Calculated properties

## 4H-SiC, Mg incorporated on the Si sublattice adjacent to Al incorporated on the Si sublattice, 4H polytype, charge 0, spin 3/2, on the hexagonal site of Si and the quasi-cubic site of Si, about Cs symmetry, nucleus: Si with 4 C at 1.85 to 1.89 Å, 3.84 Å from the atom with the most spin, mean of 4 alike
HSE06 results
remark: the isotropic part lacks core polarization
smallest-magnitude principal value of the ²⁹Si hyperfine tensor: 8.73 MHz
intermediate-magnitude principal value of the ²⁹Si hyperfine tensor: 9.78 MHz
largest-magnitude principal component of A(²⁹Si): 10.1 MHz

## sinoite (Si2N2O), F incorporated on the O sublattice adjacent to B incorporated on the Si sublattice, charge -1, spin 1/2, about C1 symmetry, nucleus: Si with 1 O at 1.63 Å and 3 N at 1.69 to 1.75 Å, 3.26 Å from the atom with the most spin
HSE06 results
remark: this charge is never the stable one; the isotropic part lacks core polarization
smallest-magnitude principal value of the ²⁹Si hyperfine tensor: -54.4 MHz
intermediate-magnitude principal value of the ²⁹Si hyperfine tensor: -54.6 MHz
largest-magnitude principal component of A(²⁹Si): -66.0 MHz

## zircon-type HfSiO4, Ti incorporated on the Hf sublattice, charge +1, spin 1/2, about C1 symmetry, nucleus: Si with 4 O at 1.61 to 1.67 Å, 1.67 Å from the atom with the most spin
HSE06 results
remark: the isotropic part lacks core polarization
smallest-magnitude principal value of the ²⁹Si hyperfine tensor: 22.7 MHz
intermediate-magnitude principal value of the ²⁹Si hyperfine tensor: 24.7 MHz
largest-magnitude principal component of A(²⁹Si): 25.6 MHz

## cubic Y2O3, Si incorporated on the Y sublattice adjacent to Ge incorporated on the Y sublattice, charge +1, spin 1/2, on the Y site with 6 O at a mean 2.28 Å and the Y site with 6 O at a mean 2.28 Å, about C1 symmetry, nucleus: Si with 4 O at 1.66 to 1.69 Å, part of the defect, 3.97 Å from the atom with the most spin
HSE06 results
remark: this charge is never the stable one; the isotropic part lacks core polarization
smallest-magnitude principal value of the ²⁹Si hyperfine tensor: -0.45 MHz
intermediate-magnitude principal value of the ²⁹Si hyperfine tensor: -0.94 MHz
largest-magnitude principal component of A(²⁹Si): -1.18 MHz

## theta-Al2O3, Si incorporated on the Al sublattice adjacent to Hf incorporated on the Al sublattice, charge +1, spin 1/2, on the Al site with 4 O at a mean 1.77 Å and the Al site with 6 O at a mean 1.93 Å, about Cs symmetry, nucleus: Si with 4 O at 1.63 to 1.66 Å, part of the defect, 3.23 Å from the atom with the most spin
HSE06 results
remark: this charge is never the stable one; the isotropic part lacks core polarization
smallest-magnitude principal value of the ²⁹Si hyperfine tensor: -5.55 MHz
intermediate-magnitude principal value of the ²⁹Si hyperfine tensor: -5.65 MHz
largest-magnitude principal component of A(²⁹Si): -6.53 MHz

## wurtzite ZnO (#186), Si incorporated on the Zn sublattice adjacent to Ag incorporated on the Zn sublattice, charge +2, spin 1/2, about C1 symmetry, nucleus: Si with 4 O at 1.63 to 1.67 Å, part of the defect, 3.59 Å from the atom with the most spin
HSE06 results
remark: the isotropic part lacks core polarization
smallest-magnitude principal value of the ²⁹Si hyperfine tensor: 0.24 MHz
intermediate-magnitude principal value of the ²⁹Si hyperfine tensor: 0.29 MHz
largest-magnitude principal component of A(²⁹Si): -0.36 MHz

## low quartz (SiO2), Si-site vacancy adjacent to S incorporated on the O sublattice, charge -1, spin 1/2, about C1 symmetry, nucleus: Si with 4 O at 1.62 to 1.83 Å and 1 S at 2.26 Å, 2.26 Å from the atom with the most spin
HSE06 results
remark: this charge is never the stable one; the isotropic part lacks core polarization
smallest-magnitude principal value of the ²⁹Si hyperfine tensor: 15.0 MHz
intermediate-magnitude principal value of the ²⁹Si hyperfine tensor: 17.7 MHz
largest-magnitude principal component of A(²⁹Si): 18.9 MHz

## diamond cubic Si (#227), interstitial Cr adjacent to a Zn substitutional, charge -1, spin 5/2, about C3v symmetry, nucleus: Si with 4 Si at 2.32 to 2.41 Å and 1 Cr at 2.51 Å, 2.51 Å from the atom with the most spin, mean of 3 alike
HSE06 results
remark: the isotropic part lacks core polarization
smallest-magnitude principal value of the ²⁹Si hyperfine tensor: 8.88 MHz
intermediate-magnitude principal value of the ²⁹Si hyperfine tensor: 9.57 MHz
largest-magnitude principal component of A(²⁹Si): 11.2 MHz

## zinc-blende Si0.5Ge0.5 (#216), interstitial vanadium, an ordered alloy, charge +1, spin 2, about Td symmetry, nucleus: Si with 4 Ge at 2.40 Å, 4.62 Å from the atom with the most spin, mean of 12 alike
HSE06 results
remark: the ground state is unsure; a mean over unlike nuclei or directions; the isotropic part lacks core polarization
smallest-magnitude principal value of the ²⁹Si hyperfine tensor: -2.34 MHz
intermediate-magnitude principal value of the ²⁹Si hyperfine tensor: -2.41 MHz
largest-magnitude principal component of A(²⁹Si): -2.68 MHz

## wurtzite AlN (#186), Si incorporated on the Al sublattice adjacent to Mg incorporated on the Al sublattice, charge +1, spin 1/2, about C1 symmetry, nucleus: Si with 4 N at 1.74 to 1.79 Å, part of the defect, 3.78 Å from the atom with the most spin
HSE06 results
remark: the isotropic part lacks core polarization
smallest-magnitude principal value of the ²⁹Si hyperfine tensor: 0.56 MHz
intermediate-magnitude principal value of the ²⁹Si hyperfine tensor: 1.24 MHz
largest-magnitude principal component of A(²⁹Si): 1.28 MHz

## β-Si3N4, Mg incorporated on the Si sublattice adjacent to C incorporated on the Si sublattice, charge -1, spin 1/2, about C1 symmetry, nucleus: Si with 4 N at 1.70 to 1.75 Å, 1.7 Å from the atom with the most spin
HSE06 results
remark: the isotropic part lacks core polarization
smallest-magnitude principal value of the ²⁹Si hyperfine tensor: 25.2 MHz
intermediate-magnitude principal value of the ²⁹Si hyperfine tensor: 27.3 MHz
largest-magnitude principal component of A(²⁹Si): 28.9 MHz

## zircon (ZrSiO4), O-site vacancy, charge +1, spin 1/2, about Cs symmetry, nucleus: Si with 3 O at 1.61 Å, with the most spin
HSE06 results
remark: this charge is never the stable one; the isotropic part lacks core polarization
smallest-magnitude principal value of the ²⁹Si hyperfine tensor: -451 MHz
intermediate-magnitude principal value of the ²⁹Si hyperfine tensor: -452 MHz
largest-magnitude principal component of A(²⁹Si): -574 MHz

## monoclinic HfO2, Si incorporated on the Hf sublattice adjacent to Sc incorporated on the Hf sublattice, charge 0, spin 1/2, about C1 symmetry, nucleus: Si with 5 O at 1.67 to 1.84 Å, part of the defect, 1.73 Å from the atom with the most spin
HSE06 results
remark: a lower, rearranged state exists; the isotropic part lacks core polarization
smallest-magnitude principal value of the ²⁹Si hyperfine tensor: 19.8 MHz
intermediate-magnitude principal value of the ²⁹Si hyperfine tensor: 21.0 MHz
largest-magnitude principal component of A(²⁹Si): 21.6 MHz